First-principles data

Crystal & Space group & Case & Theory & Result \\
\hline
MgScPtRh intermetallic & F-43m & - & PET-OMAD-S (machine-learned potential) & volume 15.7 Å³/atom \\
MgSc3Ru2 & P4/mmm & - & HSE06 & lowest optical phonon at the zone centre (negative if imaginary) 87.95 cm⁻¹ \\
InAlAsBi & P2221 & - & LDA & volume 29.2 Å³/atom \\
PbSn2ZnSe3S & Cm & - & r2SCAN & density 5.750 g/cm³; mean distance to the nearest neighbour 2.576 Å; lattice constant a 16.09 Å; lattice constant b 4.081 Å; lattice constant c 7.139 Å; β of the conventional cell 106.2 ° \\
ZrRu3Si2 & P6/mmm & - & BEEF-vdW & density of states within about 0.2 eV of the Fermi level 0.727 states/eV per atom \\
ScTiIn intermetallic & Cmcm & - & HSE06 & density of states within about 0.4 eV of the Fermi level 0.358 states/eV per atom; spin polarisation near the Fermi level 45.06 %; largest spin moment on one atom 1.660 μB \\
BSiPN4 & R3 & - & DD-RSH-CAM & calculated band gap 7.05 eV \\
cesium potassium beryllium bromide (CsKBe2Br6) & Cm & +1.5% biaxial strain parallel to (100) & r2SCAN & calculated smallest direct gap 5.192 eV \\